DFT results

[rev-vdW-DF2] Ti(OEt)4 adsorbed on bare Cu(111), non-dissociative adsorption, θ = 0.67 nm⁻²: shortest adsorbate–surface O–Cu distance = 2.26 Å